Simulation summary

We ran DFT (r2SCAN) on β-Al₂TiO₅ (uniaxially strained by -1% along [001]) and found that its maximum distance from Ti to its first-shell neighbors is 2.125 angstrom and its strain averaged over the two transverse directions is 0.252 %.
We ran DFT (r2SCAN) on Ti₂TaMoNb₂C₆ [C2] ((001) in-plane biaxial strain of -0.5%) and found that its maximum distance from Ti to its first-shell neighbors is 2.206 angstrom and its strain perpendicular to the (001) plane is 0.307 %.
When TiSi₃C₄ [Pmm2] ((001) in-plane biaxial strain of +0.5%) is calculated with DFT (r2SCAN), the maximum distance from Ti to its first-shell neighbors is 2.039 angstrom and the strain perpendicular to the (001) plane is -0.435 %.
When TiNb5 [Cmmm] is calculated with DFT (r2SCAN), the maximum distance from Ti to its first-shell neighbors is 2.887 angstrom.
When C54 TiSi₂ ((001) in-plane biaxial strain of -1.2%) is calculated with DFT (r2SCAN), the maximum distance from Ti to its first-shell neighbors is 2.746 angstrom and the strain perpendicular to the (001) plane is 0.304 %.
When Sc4TiVNi6 [C2/m] (at 5 GPa) is calculated with DFT (r2SCAN), the maximum distance from Ti to its first-shell neighbors is 2.576 angstrom and the volume change is -3.789 %.
We ran DFT (r2SCAN) on TiAl2 [Cmmm] and found that its maximum distance from Ti to its first-shell neighbors is 2.990 angstrom.
When TiSnS₃Se [Pm] (at a pressure of 2 GPa) is calculated with rVV10, the maximum distance from Ti to its first-shell neighbors is 2.652 angstrom and the volume change is -4.944 %.
We ran r²SCAN+D3(BJ) on Ti₂HgCl₄ (titanium mercury chloride) [C2/m] (at a pressure of 2 GPa) and found that its maximum distance from Ti to its first-shell neighbors is 2.751 angstrom and its volume change is -8.581 %.
We ran DFT-PBEsol on Ti₄ZnCoN₂ (titanium zinc cobalt nitride) [Amm2] ((010) in-plane biaxial strain of -2.4%) and found that its maximum distance from Ti to its first-shell neighbors is 2.084 angstrom and its strain perpendicular to the (010) plane is 1.469 %.
We ran DFT (r2SCAN) on the Ti-Rh compound TiRh₅ [Cmmm] (uniaxially strained by -2% along [001]) and found that its maximum distance from Ti to its first-shell neighbors is 2.700 angstrom and its strain averaged over the two transverse directions is 0.684 %.
When FeB-type TiSi [Pnma] ((001) in-plane biaxial strain of -0.5%) is calculated with DFT (r2SCAN), the maximum distance from Ti to its first-shell neighbors is 2.750 angstrom and the strain perpendicular to the (001) plane is 0.251 %.